{"compound": "Mn3Ni", "space_group": "P63/mmc", "method": "DFT-r2SCAN", "unscreened plasma energy of free electrons [eV]": 3.47, "lowest plasmon [eV]": 13.21, "sunlight absorbed by an opaque piece [%]": 43, "daylight through a 10 nm film [%]": 18, "mean interband ε2 from 800 to 2500 nm": 31}
{"compound": "Pd₂CuZn", "space_group": "P4/mmm", "method": "DFT-r2SCAN", "unscreened plasma energy of free electrons [eV]": 5.76, "least unscreened plasma energy over polarisations [eV]": 5.61, "plasmonic quality −ε1/ε2 at 633 nm": 0.49, "sunlight absorbed by an opaque piece [%]": 36, "daylight through a 10 nm film [%]": 28, "width of hyperbolic range [eV]": 0.00}
{"compound": "Zr₃Tc₂Au", "space_group": "P4/mmm", "method": "DFT-r2SCAN", "unscreened plasma energy of free electrons [eV]": 4.67, "least unscreened plasma energy over polarisations [eV]": 4.47, "lowest plasmon [eV]": 12.16, "sunlight absorbed by an opaque piece [%]": 44, "daylight through a 10 nm film [%]": 19, "width of hyperbolic range [eV]": 0.00}
{"compound": "Y₄Au₉Al₁₃", "space_group": "P6̄m2", "method": "DFT-r2SCAN", "unscreened plasma energy of free electrons [eV]": 3.79, "least unscreened plasma energy over polarisations [eV]": 3.08, "lowest plasmon [eV]": 14.68, "plasmonic quality −ε1/ε2 at 633 nm": 0.17, "sunlight absorbed by an opaque piece [%]": 38, "daylight through a 10 nm film [%]": 29}
{"compound": "FeRh₆Cu", "space_group": "P4/mmm", "method": "DFT-r2SCAN", "unscreened plasma energy of free electrons [eV]": 6.19, "least unscreened plasma energy over polarisations [eV]": 5.97, "lowest plasmon [eV]": 8.72, "plasmonic quality −ε1/ε2 at 633 nm": 0.82, "sunlight absorbed by an opaque piece [%]": 22, "daylight through a 10 nm film [%]": 13}
{"compound": "Mg₂InGa₂", "space_group": "P4/mbm", "method": "DFT-r2SCAN", "unscreened plasma energy of free electrons [eV]": 7.83, "least unscreened plasma energy over polarisations [eV]": 7.08, "lowest plasmon [eV]": 12.57, "plasmonic quality −ε1/ε2 at 633 nm": 1.8, "sunlight absorbed by an opaque piece [%]": 14, "daylight through a 10 nm film [%]": 15}
{"compound": "CaCo2Si2", "space_group": "I4/mmm", "method": "DFT-r2SCAN", "unscreened plasma energy of free electrons [eV]": 4.13, "least unscreened plasma energy over polarisations [eV]": 3.70, "lowest plasmon [eV]": 16.68, "plasmonic quality −ε1/ε2 at 633 nm": 0.11, "sunlight absorbed by an opaque piece [%]": 47, "daylight through a 10 nm film [%]": 41}
{"compound": "NbPt₁₂Ga₃", "space_group": "P4/mmm", "method": "DFT-r2SCAN", "unscreened plasma energy of free electrons [eV]": 2.80, "least unscreened plasma energy over polarisations [eV]": 2.59, "sunlight absorbed by an opaque piece [%]": 41, "daylight through a 10 nm film [%]": 10, "width of hyperbolic range [eV]": 0.00, "mean interband ε2 from 800 to 2500 nm": 31}
{"compound": "BaCu₃P₃", "space_group": "Pm3̄n", "method": "DFT-r2SCAN", "unscreened plasma energy of free electrons [eV]": 3.91, "lowest plasmon [eV]": 2.63, "width of clear window above plasmon [eV]": 0.00, "plasmonic quality −ε1/ε2 at 633 nm": 1.4, "sunlight absorbed by an opaque piece [%]": 40, "daylight through a 10 nm film [%]": 57}
{"compound": "Ti₂MoSn", "space_group": "Cmcm", "method": "DFT-r2SCAN", "unscreened plasma energy of free electrons [eV]": 2.08, "least unscreened plasma energy over polarisations [eV]": 1.84, "lowest plasmon [eV]": 17.17, "sunlight absorbed by an opaque piece [%]": 45, "daylight through a 10 nm film [%]": 17, "width of hyperbolic range [eV]": 0.00}
{"compound": "MgZr₆N", "space_group": "P1̄", "method": "DFT-r2SCAN", "unscreened plasma energy of free electrons [eV]": 2.24, "least unscreened plasma energy over polarisations [eV]": 1.79, "lowest plasmon [eV]": 14.90, "plasmonic quality −ε1/ε2 at 633 nm": 0.11, "sunlight absorbed by an opaque piece [%]": 42, "daylight through a 10 nm film [%]": 24}
{"compound": "Sc₃Rh₂Ge₃", "space_group": "Cmcm", "method": "DFT-r2SCAN", "unscreened plasma energy of free electrons [eV]": 2.42, "least unscreened plasma energy over polarisations [eV]": 1.93, "lowest plasmon [eV]": 17.25, "sunlight absorbed by an opaque piece [%]": 49, "daylight through a 10 nm film [%]": 29, "width of hyperbolic range [eV]": 0.00}
{"compound": "CaZrAs₂", "space_group": "R3m", "method": "DFT-r2SCAN", "unscreened plasma energy of free electrons [eV]": 2.10, "least unscreened plasma energy over polarisations [eV]": 1.99, "lowest plasmon [eV]": 16.43, "sunlight absorbed by an opaque piece [%]": 58, "daylight through a 10 nm film [%]": 53, "width of hyperbolic range [eV]": 0.00}
{"compound": "MgPd₂Ag₆", "space_group": "C2/m", "method": "DFT-r2SCAN", "unscreened plasma energy of free electrons [eV]": 7.03, "least unscreened plasma energy over polarisations [eV]": 6.79, "plasmonic quality −ε1/ε2 at 633 nm": 1.5, "sunlight absorbed by an opaque piece [%]": 23, "daylight through a 10 nm film [%]": 46, "width of hyperbolic range [eV]": 0.00}
{"compound": "SrNi₂Sb₂", "space_group": "P4/nmm", "method": "DFT-r2SCAN", "unscreened plasma energy of free electrons [eV]": 4.09, "least unscreened plasma energy over polarisations [eV]": 2.54, "lowest plasmon [eV]": 14.43, "plasmonic quality −ε1/ε2 at 633 nm": 0.25, "sunlight absorbed by an opaque piece [%]": 45, "daylight through a 10 nm film [%]": 47}
{"compound": "Ba₂Pd₄CuSn₃", "space_group": "P4̄m2", "method": "DFT-r2SCAN", "unscreened plasma energy of free electrons [eV]": 4.37, "least unscreened plasma energy over polarisations [eV]": 3.01, "lowest plasmon [eV]": 11.18, "plasmonic quality −ε1/ε2 at 633 nm": 0.54, "sunlight absorbed by an opaque piece [%]": 38, "daylight through a 10 nm film [%]": 43}
{"compound": "Zr₆MoBi₂", "space_group": "P6̄2m", "method": "DFT-r2SCAN", "unscreened plasma energy of free electrons [eV]": 2.36, "least unscreened plasma energy over polarisations [eV]": 1.86, "lowest plasmon [eV]": 16.84, "sunlight absorbed by an opaque piece [%]": 43, "daylight through a 10 nm film [%]": 22, "width of hyperbolic range [eV]": 0.00}
{"compound": "ScPd₂Cu", "space_group": "P4/mmm", "method": "DFT-r2SCAN", "unscreened plasma energy of free electrons [eV]": 2.79, "lowest plasmon [eV]": 9.49, "sunlight absorbed by an opaque piece [%]": 42, "daylight through a 10 nm film [%]": 13, "width of hyperbolic range [eV]": 0.00, "mean interband ε2 from 800 to 2500 nm": 25}
{"compound": "Ba₃Mg₂", "space_group": "P3̄m1", "method": "DFT-r2SCAN", "unscreened plasma energy of free electrons [eV]": 2.53, "lowest plasmon [eV]": 7.19, "plasmonic quality −ε1/ε2 at 633 nm": 0.03, "sunlight absorbed by an opaque piece [%]": 47, "daylight through a 10 nm film [%]": 42, "width of hyperbolic range [eV]": 0.00}
{"compound": "Hf₂ZrPt₉", "space_group": "P4/mmm", "method": "DFT-r2SCAN", "unscreened plasma energy of free electrons [eV]": 2.27, "lowest plasmon [eV]": 13.32, "interband onset [eV]": 0.73, "sunlight absorbed by an opaque piece [%]": 44, "daylight through a 10 nm film [%]": 14, "width of hyperbolic range [eV]": 0.00}
{"compound": "Ca₃Mg₂Ag₆", "space_group": "Im3̄m", "method": "DFT-r2SCAN", "unscreened plasma energy of free electrons [eV]": 4.39, "lowest plasmon [eV]": 8.84, "plasmonic quality −ε1/ε2 at 633 nm": 2.0, "sunlight absorbed by an opaque piece [%]": 19, "daylight through a 10 nm film [%]": 46, "mean interband ε2 from 800 to 2500 nm": 33}
{"compound": "Ti₃PtAl₂N", "space_group": "Fd3̄m", "method": "DFT-r2SCAN", "unscreened plasma energy of free electrons [eV]": 1.87, "lowest plasmon [eV]": 18.18, "plasmonic quality −ε1/ε2 at 633 nm": 0.19, "sunlight absorbed by an opaque piece [%]": 45, "daylight through a 10 nm film [%]": 30, "mean interband ε2 from 800 to 2500 nm": 41}
{"compound": "HfZr₂PdCu₂Al₃", "space_group": "Amm2", "method": "DFT-r2SCAN", "unscreened plasma energy of free electrons [eV]": 2.68, "least unscreened plasma energy over polarisations [eV]": 1.95, "lowest plasmon [eV]": 15.78, "sunlight absorbed by an opaque piece [%]": 44, "daylight through a 10 nm film [%]": 24, "width of hyperbolic range [eV]": 0.00}
{"compound": "TaH2", "space_group": "Fm-3m", "method": "DFT-r2SCAN", "unscreened plasma energy of free electrons [eV]": 6.49, "lowest plasmon [eV]": 9.12, "plasmonic quality −ε1/ε2 at 633 nm": 0.13, "sunlight absorbed by an opaque piece [%]": 41, "daylight through a 10 nm film [%]": 33, "mean interband ε2 from 800 to 2500 nm": 17}
{"compound": "Sc₂Pt₂Ge₃", "space_group": "Cmcm", "method": "DFT-r2SCAN", "unscreened plasma energy of free electrons [eV]": 2.39, "least unscreened plasma energy over polarisations [eV]": 1.78, "lowest plasmon [eV]": 17.28, "sunlight absorbed by an opaque piece [%]": 49, "daylight through a 10 nm film [%]": 22, "width of hyperbolic range [eV]": 0.00}
{"compound": "Ni₈GeAs₂", "space_group": "C2/m", "method": "DFT-r2SCAN", "unscreened plasma energy of free electrons [eV]": 3.67, "least unscreened plasma energy over polarisations [eV]": 3.04, "lowest plasmon [eV]": 18.81, "plasmonic quality −ε1/ε2 at 633 nm": 0.25, "sunlight absorbed by an opaque piece [%]": 41, "daylight through a 10 nm film [%]": 29}
{"compound": "Mn₂AuC", "space_group": "R3̄m", "method": "DFT-r2SCAN", "unscreened plasma energy of free electrons [eV]": 2.27, "least unscreened plasma energy over polarisations [eV]": 1.53, "lowest plasmon [eV]": 10.74, "plasmonic quality −ε1/ε2 at 633 nm": 0.22, "sunlight absorbed by an opaque piece [%]": 40, "daylight through a 10 nm film [%]": 29}
{"compound": "WMnPt₂", "space_group": "P4/mmm", "method": "DFT-r2SCAN", "unscreened plasma energy of free electrons [eV]": 4.43, "least unscreened plasma energy over polarisations [eV]": 3.30, "sunlight absorbed by an opaque piece [%]": 39, "daylight through a 10 nm film [%]": 16, "width of hyperbolic range [eV]": 0.00, "mean interband ε2 from 800 to 2500 nm": 45}
{"compound": "Sc₂MnFe₃", "space_group": "P6₃/mmc", "method": "DFT-r2SCAN", "unscreened plasma energy of free electrons [eV]": 1.82, "least unscreened plasma energy over polarisations [eV]": 1.49, "lowest plasmon [eV]": 14.94, "plasmonic quality −ε1/ε2 at 633 nm": 0.03, "sunlight absorbed by an opaque piece [%]": 41, "daylight through a 10 nm film [%]": 21}
{"compound": "Sr₂MgReO₆", "space_group": "C2/m", "method": "DFT-r2SCAN", "unscreened plasma energy of free electrons [eV]": 1.68, "least unscreened plasma energy over polarisations [eV]": 1.45, "lowest plasmon [eV]": 1.03, "width of clear window above plasmon [eV]": 2.05, "sunlight absorbed by an opaque piece [%]": 80, "daylight through a 10 nm film [%]": 95}
{"compound": "Nb₃Rh₃Pt₂", "space_group": "Pmmm", "method": "DFT-r2SCAN", "unscreened plasma energy of free electrons [eV]": 4.62, "least unscreened plasma energy over polarisations [eV]": 3.63, "lowest plasmon [eV]": 12.49, "plasmonic quality −ε1/ε2 at 633 nm": 0.10, "sunlight absorbed by an opaque piece [%]": 35, "daylight through a 10 nm film [%]": 11}
{"compound": "ScNi₂RhB", "space_group": "P4/mmm", "method": "DFT-r2SCAN", "unscreened plasma energy of free electrons [eV]": 3.61, "least unscreened plasma energy over polarisations [eV]": 3.53, "lowest plasmon [eV]": 15.20, "sunlight absorbed by an opaque piece [%]": 47, "daylight through a 10 nm film [%]": 23, "width of hyperbolic range [eV]": 0.00}